Calculations on gaseous AlH2(OH)⁻ (doublet, anion of: dihydrido(hydroxo)aluminium) with ωB97X-D3(BJ) (remark: the ion is at best metastable) yield a highest Hirshfeld spin population on one lone H on the central Al of 0.06 and a Hirshfeld spin population on the hydroxo ligand of 0.07.